| Formula | System | Theory | Remark | Bader charge of the reacting W atom at the transition state [e] | Bader charge of the reacting C atom at the transition state [e] | Bader charge of the reacting H atom at the transition state [e] |
|---|---|---|---|---|---|---|
| bare W(110) | reaction HfCp(NMe2)3 → C11H22HfN3* + H* (by C-H scission; HfCp(NMe2)3 = (cyclopentadienyl)tris(dimethylamido)hafnium) at a full inhibitor layer of iodoethane (bound by EtI → C2H4* + I* + ½ H2; 2.7 per nm²), 1.48 nm² cell | r2SCAN+rVV10 | an unconfirmed saddle; the inhibitors move aside, over an unknown barrier | 0.18 | 0.57 | -0.44 |